First-principles data

α-cristobalite SiO$_2$(101) surface with 2.4 trimethylsiloxy and 2.4 OH groups per nm², band of the antisymmetric C-H stretch of CH3 bonded to Si (24 modes per cell), 1.6 nm² cell by r2SCAN+rVV10 (remark: such values missed their lab check in r2SCAN+rVV10; one of several forms of this termination) -> harmonic frequency ω of the band's lowest-frequency mode 3075 cm^-1, position of the band's highest-lying mode in the harmonic approximation 3141 cm^-1, harmonic wavenumber ν̃ probed by a surface-normal electric field 3097 cm^-1, harmonic wavenumber for an electric field parallel to the surface 3106 cm^-1
hydroxylated α-Al2O3(0001), with 15.3 bridging OH per nm², band of the bend of OH bonded to two Al (the highest in wavenumber of 3 such; 5 modes per cell) at the reacting site before the step O-H* + MoF6 → O-MoF5* + HF, 1.4 nm² cell by r2SCAN+rVV10 (remark: such values missed their lab check in r2SCAN+rVV10) -> harmonic frequency ω of the band's lowest-frequency mode 887 cm^-1, position of the band's highest-lying mode in the harmonic approximation 969 cm^-1
H-terminated 4H-SiC(0001) (one H per surface Si atom), band of the Si-H stretch of SiH bonded to three C (4 modes per cell) at the reacting site before the step Si-H* + SiMe3(NMe2) → Si-SiMe3* + HNMe2, 1.0 nm² cell by r2SCAN+rVV10 -> harmonic frequency ω of the band's lowest-frequency mode 2175 cm^-1, position of the band's highest-lying mode in the harmonic approximation 2187 cm^-1
(0001)-oriented β-Si$_3$N$_4$ with 6.0 NH$_2$ and 6.0 NH surface species per nm², band of the scissor of NH2 bonded to Si (4 modes per cell) at the reacting site before the step N-H* + Hf(MeCp)2Me(OMe) → N-Hf(MeCp)2(OMe)* + CH4, 1.5 nm² cell by r2SCAN+rVV10 (remark: such values missed their lab check in r2SCAN+rVV10) -> harmonic frequency ω of the band's lowest-frequency mode 1522 cm^-1, position of the band's highest-lying mode in the harmonic approximation 1533 cm^-1, harmonic wavenumber ν̃ probed by a surface-normal electric field 1533 cm^-1, harmonic wavenumber for an electric field parallel to the surface 1524 cm^-1